Calculated properties

We ran r2SCAN ΔSCF on r2SCAN+rVV10 geometries on a surface Zn atom (bonded to 4 O, and to Cl of the adsorbate; 1.0 Å below the adsorbate-free surface's top heavy atom) beside intact adsorbed BCl3 on hydroxylated wurtzite ZnO(0001) with a bridging OH density of 5.6 × 10¹⁴ cm⁻² (adsorbed at a surface density of 0.92 × 10¹⁴ per cm²) (remark: its lab check passed, but had no case like this; the slab has an unscreened polarization field; the slab's own field lowers the top's lines by roughly 0.2 eV against the substrate's; at best metastable, as a reacted form is lower; a bond of the surface opens) and found that its Zn 2p3/2 CLS relative to the substrate component is 0.06 eV and its Zn 2p3/2 BE shift from the substrate line (initial-state part only) is -0.34 eV.